{"formula": "In₂Ga₂PSbAs₂", "sg": "C2", "xc": "SevenNet-0+D3(BJ) (machine-learned potential)", "cell volume per atom [A^3/atom]": 26.1}
{"formula": "Zr₃SSe₅", "case": "atomically thin sheet", "xc": "GFN1-xTB (tight binding)", "theoretical minimum direct band gap [eV]": 0.703}
{"formula": "Sr2ZrSnO6", "sg": "Fm-3m", "xc": "MACE-MPA-0 (machine-learned potential)", "cell volume per atom [A^3/atom]": 14.3}
{"formula": "HfTiSe₄", "sg": "P3̄m1", "case": "uniaxial [112̄0] strain of +3%, laterally clamped", "xc": "LDA", "average DOS within approximately ±0.2 eV of the Fermi level [states/eV per atom]": 0.212}